## TiSi in Cmcm
phonons alone in r2SCAN, at 300 K results
mean free path of electrons at 300 K in r2SCAN: 14.8 nm

## ThBeSi in P-6m2
phonons alone in r2SCAN, at 300 K results
mean free path of electrons at 300 K in r2SCAN: 28.6 nm

## SnPdSc in F$\bar{4}$3m, no. 216
phonons alone in r2SCAN, at 300 K results
mean free path of electrons at 300 K in r2SCAN: 4.5 nm

## Mg2Cu2GeSi in P4/nmm
phonons alone in r2SCAN, at 300 K results
mean free path of electrons at 300 K in r2SCAN: 15.7 nm

## RhTlTe$_{2}$ in P$\bar{3}$m1, no. 164
phonons alone in r2SCAN, at 300 K results
mean free path of electrons at 300 K in r2SCAN: 7.4 nm

## Hf2SnB2 in P63/mmc
phonons alone in r2SCAN, at 300 K results
mean free path of electrons at 300 K in r2SCAN: 21.2 nm

## Rh$_{3}$W in P6$_{3}$/mmc, no. 194
phonons alone in r2SCAN, at 300 K results
mean free path of electrons at 300 K in r2SCAN: 6.6 nm

## CaNiPN in P4/nmm
phonons alone in r2SCAN, at 300 K results
mean free path of electrons at 300 K in r2SCAN: 6.1 nm

## CsCl-type InLa in Pm$\bar{3}$m, no. 221
phonons alone in r2SCAN, at 300 K results
mean free path of electrons at 300 K in r2SCAN: 8.8 nm

## KPdH2 in Cmcm
phonons alone in r2SCAN, at 300 K results
mean free path of electrons at 300 K in r2SCAN: 6.0 nm

## HgPd$_{5}$As in P4/mmm, no. 123
phonons alone in r2SCAN, at 300 K results
mean free path of electrons at 300 K in r2SCAN: 16.0 nm

## Zn$_{2}$NiLi in Fm$\bar{3}$m, no. 225
phonons alone in r2SCAN, at 300 K results
mean free path of electrons at 300 K in r2SCAN: 14.3 nm

## B2 nickel monoaluminide
phonons alone in r2SCAN, at 300 K results
mean free path of electrons at 300 K in r2SCAN: 18.9 nm

## Sc3Be2Si2As in R-3m
phonons alone in r2SCAN, at 300 K results
mean free path of electrons at 300 K in r2SCAN: 10.5 nm

## CaHg2 in P6/mmm
phonons alone in r2SCAN, at 300 K results
mean free path of electrons at 300 K in r2SCAN: 6.9 nm

## C11b CuZr$_{2}$
phonons alone in r2SCAN, at 300 K results
mean free path of electrons at 300 K in r2SCAN: 5.7 nm